formula & space group & case & method & remark & electron effective mass [electron masses] \\
\hline
Ba3ZrSn2O9 & No. 164 & - & PBE & - & 0.33 \\
ordered KLi4Ta0.5Nb0.5O5 & No. 1 & (010) in-plane biaxial strain of +1.6% & LDA & doubtful & 5.01 \\
Cu2GaBS4 & No. 82 & - & PBE+D3(BJ) & doubtful & 0.25 \\
ordered W0.75Mo0.25S2 & No. 187 & shear strain of +1.5% between the [1-100] and [0001] directions & PBEsol & doubtful & 0.53 \\
ZrSi3O8 & No. 115 & - & rSCAN & - & 0.73 \\
Pb3ZrTi2O9 & Cmmm & - & r²SCAN & - & 0.75 \\
Bi2ScAlO6 & P4/mmm & - & TPSS & - & 0.16 \\
ordered W0.5Mo0.5SSe & No. 187 & - & GFN1-xTB (tight binding) & doubtful: it relaxed to a cell whose proportions differ from the given one's by over 8% & 0.59 \\
Li2TaAsO6 & No. 146 & (0001) in-plane biaxial strain of +2.4% & PBE & - & 0.67 \\
WMoS4 & Pm & - & r²SCAN & doubtful & 0.61 \\
MgGa2H8 & P-3m1 & - & r²SCAN+rVV10 & - & 0.48 \\
Li2CdSiTe4 & No. 82 & shear strain of +4.5% between the [100] and [001] directions & PBE & doubtful & 0.61 \\
Ga2PCl & No. 31 & - & PBE & doubtful: the gap is so narrow that the bands may be inverted & 0.31 \\
ordered Ge0.125Si0.875C & No. 156 & - & PBE & - & 0.38 \\
ordered Hf0.4Zr0.6O2 & No. 139 & (001) in-plane biaxial strain of -1% & PBEsol & - & 0.77 \\
ordered Ga0.75Al0.125In0.125P & No. 6 & - & GLLB-SC & - & 0.17 \\